When the WTa2Al2MgN6(311) surface (Cmcm) is calculated with DFT (r2SCAN) (remark: may be polar), the γ_surf is 2.8 J m-2.
We ran DFT (r2SCAN) on V4NaS8 (Cm) and found that its ΔE_f is -1.1 eV/atom.